DFT results

Calculations on RbBa2GaTe4 in Pnma with r²SCAN+rVV10 yield an E_f of -1.42 eV/atom.
With DFT (r2SCAN), we obtain for LiSc2F7 in I-4m2 an average volume per atom of 14.3 A^3/atom.
Calculations on the (100) surface of Ca2Hf3O8 in C2/m with DFT (r2SCAN) yield an ionization energy of 4.48 eV.
With HSE06 with spin-orbit coupling, we obtain for La3Sb5Te12 in R3m a spin splitting at the bottom of the conduction band with the HSE06 hybrid functional of 131 meV, a Rashba parameter at the conduction band minimum (HSE06) of 3.11 eV Å, a relative weight of the Rashba component in the HSE06 conduction-band-edge spin texture of 100 %, a single-axis share of the spin texture at the conduction band minimum in HSE06 of 50 %, a HSE06 overall share of conduction-band-edge spins along a single axis of 50 % and a valley splitting energy at the top of the valence band with the HSE06 hybrid functional of 0.000 meV.
Calculations on AgGaTeS in Cc (temperature: 900, bands: hse06, carriers: electrons, doping: 19) with AMSET without the carriers' screening of phonons (r²SCAN's bands fitted to HSE06's, with spin-orbit coupling) yield a ratio of POP to total scattering rate for electrons in the pristine crystal at T = 900 K of 90 %, an intrinsic electron–polar-phonon scattering rate at 900 K of 76.5 per ps and a Seebeck coefficient calculated with AMSET at 900 K and an electron concentration of 10¹⁹ cm⁻³ of -204 μV/K.
Calculations on a (02-21)-oriented VWMo surface in P3m1 with DFT (r2SCAN) yield a surface energy per unit area of 3.44 J/m².
Calculations on ZnSnO2 in Pbca with r²SCAN with independent particles and HSE06's gap, at long wavelengths yield a long-wavelength birefringence in the independent-particle approximation of 0.034 and a long-wavelength refractive index (IPA) of 2.14.
Calculations on skutterudite PrOs4P12 with DFT (r2SCAN) yield an E_f of -0.68 eV/atom.
Calculations on CsHgInSe3 in C2/c with DFT (r2SCAN) yield a bulk modulus K of 25 GPa.
With r²SCANh, we obtain for BaWON2 in Pna21 an average volume per atom of 14.5 A^3/atom.
Calculations on Sn2TeBr2 in R-3m with r²SCAN+rVV10 yield an E_f of -0.56 eV/atom.
With r²SCAN+U, we obtain for Tl2Ni2(SO4)3 langbeinite a shear modulus of 39 GPa and an E of 100 GPa.